According to r2SCAN, Cd₂Cs₂Br₃Cl₃ (R-3m) (periodic 1/1 multilayer) has an energy of formation of -1.7 eV per atom.
At the r2SCAN level, a 2D sheet of NbS₂ (remark: doubtful: it includes the strain energy of another functional's geometry) shows an energy of formation of -1.2 eV per atom.
According to PBEsol, Y2Nb2N4SeS (P3m1) (2 + 2 superlattice) has an energy of formation of -1.5 eV per atom.
At the LDA level, MoWNb (Fmm2) shows an energy of formation of -0.1 eV per atom.
According to RPBE, ZnCdSeTe (R3m) (remark: doubtful: it includes the strain energy of another functional's geometry) has an energy of formation of -0.5 eV per atom.
At the WC level, calcite-type FeCO₃ (remark: doubtful: it includes the strain energy of another functional's geometry) shows an energy of formation of -1.2 eV per atom. When FeCO3 (R-3c) is measured, the formation enthalpy is -740.6 kJ/mol (298 K).
According to PET-MAD-S 1.6 (machine-learned potential), Ba₂F₂BrCl (P4mm) (periodic 1/1 multilayer) has an energy of formation of -3.6 eV per atom.
According to r2SCAN, Ba2TaSnO6 (R-3m) (2 + 2 superlattice) (remark: doubtful: it includes the strain energy of another functional's geometry) has an energy of formation of -2.8 eV per atom.
According to PBEsol, GaScCu₂O₄ (P-3m1) (periodic 1/1 multilayer) has an energy of formation of -1.9 eV per atom.
According to PW91, Al2PSb (R3m) (remark: doubtful: it includes the strain energy of another functional's geometry) has an energy of formation of -0.4 eV per atom.
According to PBE, AgIr (P4/nmm) (2 + 2 superlattice) has an energy of formation of 0.2 eV per atom.
According to PBE, In₂O₃ (P-3m1) (remark: doubtful: it includes the strain energy of another functional's geometry) has an energy of formation of -1.4 eV per atom. As measured, In2O3 (Ia-3) has a formation enthalpy of -222.47 kcal/mol (298 K).
According to rVV10, WMoSe2S2 (P3m1) (4 + 4 superlattice) has an energy of formation of -0.7 eV per atom.
According to LDA, ZrTiCl8 (P-1) (2 + 2 superlattice) has an energy of formation of -1.9 eV per atom.
According to WC, ZrHfCN (Pm) (periodic 2/2 multilayer) has an energy of formation of -1.6 eV per atom.
According to PBEsol, AgTa (P4/nmm) has an energy of formation of 0.3 eV per atom.
At the PET-OMat-S (machine-learned potential) level, a 2D sheet of BiSnSbTe₄ (remark: doubtful: it includes the strain energy of another functional's geometry) shows an energy of formation of -0.2 eV per atom.
According to RPBE, CoFeSb₂PS (Pm) (periodic 1/1 multilayer) (remark: doubtful: it includes the strain energy of another functional's geometry) has an energy of formation of -0.2 eV per atom.
According to SevenNet-l3i5 (machine-learned potential), CoNi₆Mn (Amm2) has an energy of formation of 0.0 eV per atom.
According to r2SCAN, WMoSrBaO₆ (P4mm) (periodic 1/1 multilayer) (remark: doubtful: it includes the strain energy of another functional's geometry) has an energy of formation of -2.6 eV per atom.
According to r2SCAN, MoWB8 (Pmmn) (2 + 2 superlattice) has an energy of formation of -0.1 eV per atom.
At the PBE level, TaVC₂ (R-3m) shows an energy of formation of -0.6 eV per atom.
At the MACE-MPA-0 (machine-learned potential) level, Ni₂BaP₂ (I4/mmm) shows an energy of formation of -0.8 eV per atom.
According to PBE, CoNiB2 (Amm2) (remark: doubtful: it includes the strain energy of another functional's geometry) has an energy of formation of -0.3 eV per atom.
At the PBEsol level, vacancy-ordered double perovskite SnCs₂Cl₆ (Fm-3m) shows an energy of formation of -1.6 eV per atom.
At the PET-MAD-S 1.6 (machine-learned potential) level, antifluorite Mg₂Ge shows an energy of formation of -0.4 eV per atom. Measurements on it find a formation enthalpy of -114 kJ/mol, or -0.394 eV/atom.
At the PBEsol+D3(BJ) level, SnGeS2Se2 (P3m1) (1 + 1 superlattice) shows an energy of formation of -0.4 eV per atom.
According to PBEsol, NiSe (R3m) has an energy of formation of -0.3 eV per atom. Experiment gives NiSe (phase not stated) a formation enthalpy of -74.9 kJ/mol (298 K).
At the PBEsol level, Ni₂Pt₂CoFeMn₂ (P4mm) (periodic 2/2 multilayer) shows an energy of formation of 0.0 eV per atom.
According to PET-OMAD-S (machine-learned potential), PtPdGeSi (Pm) (periodic 2/2 multilayer) has an energy of formation of -0.6 eV per atom.
At the PBE+D3(BJ) level, HfSnS3Se (P3m1) shows an energy of formation of -1.0 eV per atom.
According to MACE-MPA-0 (machine-learned potential), ScHgInC2 (P-4m2) has an energy of formation of 0.9 eV per atom.